r2SCAN predicts that gallium(III) arsenide (I4/mmm) has a total magnetic moment per atom of 0.0 μB/atom.